- Mn2CoSi (I4/mmm): PBEsol (remark: doubtful) net spin moment 0.75 μ_B/atom
- orthorhombic PF3 (Ama2, orthorhombic), (100) biaxial strain, ε = -0.75%: HSE06+D3 conduction-band effective mass 1.75 m₀